DFT results

1. iron oxide (Fe11O12) (P-1): r2SCAN+U+rVV10 energy of formation -1.48 eV per atom
2. indium gallium tin oxide (InGaSnO5) (P2/m): HSE06 hybrid DFT net moment 0.00 μB per atom
3. Al8Ag8OS15 (C2): r2SCAN meta-GGA net moment 0.00 μB per atom
4. magnesium zinc sulfide (MgZnS2) (P-4m2): DD-r2SCANH with spin-orbit coupling excess of the least direct gap over the band gap by DD-r2SCANH 0.00 eV
5. Cu3GeP7 (P21/m): r2SCAN meta-GGA shear modulus 60 GPa, Young's modulus 146 GPa
6. ZrWSi (Pnma), (001) surface: DFT (PBEsol) surface energy 2.71 J/m²
7. FeB-type hafnium monoboride (Pnma): r2SCAN meta-GGA shear modulus 175 GPa, Young's modulus 407 GPa
8. V6CoPd (P4/mmm): r2SCAN meta-GGA volume 13.2 Å³ per atom